DFT results

| Crystal | Symmetry | Theory | Interband ε2 at 0.5 eV | Interband ε2 at 0.75 eV | Interband ε2 at 1 eV | Interband ε2 at 1.25 eV | Interband ε2 at 1.5 eV | Interband ε2 at 2 eV |
|---|---|---|---|---|---|---|---|---|
| Au2AgMg2 | No. 127 | r2SCAN | 98 | 62 | 34 | 22 | 21 | 9.6 |